DFT results

Task: estimate the r2SCAN+rVV10 result for Fe$_2$Co$_3$Ge (P$\bar{3}$m1, No. 164) (under uniaxial strain of -3% in the [0001] direction).
Answer: magnetic moment per atom 1.81 μB per atom

Q: What does PBEsol give for corundum V$_2$O$_3$ (ε$_{biax}$ = -2% in the (10$\bar{1}$0) plane)?
A: The magnetic moment per atom is 0.43 μB per atom.

Task: estimate the r2SCAN+rVV10 result for Mg3Mn3Se4Te2 (P3m1) (on the lattice of Mg3Zn3Se4Te2).
Answer: magnetic moment per atom 1.25 μB per atom

Task: estimate the MS0 result for Ruddlesden-Popper Sr$_3$Fe$_2$O$_6$ (remark: not the ground state).
Answer: magnetic moment per atom 0.57 μB per atom

Task: estimate the HSE06 result for Co$_2$GaGe (Fm$\bar{3}$m, No. 225).
Answer: magnetic moment per atom 0.46 μB per atom

Q: What does r2SCAN+SOC give for CoAlGe (P4/nmm, No. 129) (+2% biaxial (110) strain at constant perpendicular cell length)?
A: The magnetic moment per atom is 0.20 μB per atom.

Task: estimate the optB86b-vdW result for SrPdNi4 (P-6m2).
Answer: magnetic moment per atom 0.34 μB per atom

Task: estimate the PBEsol result for Mn$_2$FeGe (F$\bar{4}$3m, No. 216) (remark: doubtful).
Answer: magnetic moment per atom 0.51 μB per atom